compound & symmetry & case & method & remark & static dielectric constant κ & expt. \\
\hline
tetragonal YSi₂NbO₈ & I-4m2, No. 119 & - & DFT-PBEsol & - & 14.2 & - \\
monoclinic Tl₃La₃S₃Te₂Se & Cm, No. 8 & - & DFT-PBEsol & - & 20.9 & - \\
rhombohedral AgBa₂NaBr₆ & R3, No. 146 & P = 0.5 GPa & DFT-r2SCAN & - & 7.1 & - \\
monoclinic HfMgSiO₅ & Cc, No. 9 & P = 4 GPa & DFT-r2SCAN & - & 10.2 & - \\
Mg2CdZnSe4 & Pmm2 & - & DFT-r2SCAN & - & 8.1 & - \\
trigonal PtRbO₆I & P312, No. 149 & - & DFT-PBEsol & - & 7.3 & - \\
monoclinic AgCuB₂S₂Se₂ & C2, No. 5 & (010) biaxial strain, ε∥ = +1.6%, ε⊥ = 0 & DFT-PBEsol & - & 11.0 & - \\
trigonal ScHgRbF₆ & P312, No. 149 & uniaxial [11-20] strain of -2.4% & DFT-PBEsol & - & 8.0 & - \\
monoclinic ZnC₄H₄S₄ & C2, No. 5 & - & DFT-r2SCAN & - & 4.5 & - \\
rutile TiO2 & P42/mnm & - & DFT (LDA) & - & 193.3 & static permittivity 173 (rutile, single crystal, along the principal crystal axis) \\
tetragonal CaCsP & P4/nmm, No. 129 & - & DFT-r2SCAN & - & 11.5 & - \\
tetragonal HgCd₂MgS₄ & I-42m, No. 121 & (001) biaxial strain, ε∥ = +1%, ε⊥ = 0 & DFT-PBEsol & doubtful & 11.0 & - \\
ZnCdSn3O8 & Cm & - & DFT-PBEsol & doubtful & 11.6 & - \\
In3Ga2Al2P7 & R3m & - & DFT-PBEsol & doubtful & 12.7 & - \\
monoclinic In₃Na₃Se₂S₄ & C2/m, No. 12 & - & DFT-PBEsol & - & 15.0 & - \\
Al2Si2AsP & Cm & - & DFT-PBEsol & doubtful & 12.1 & - \\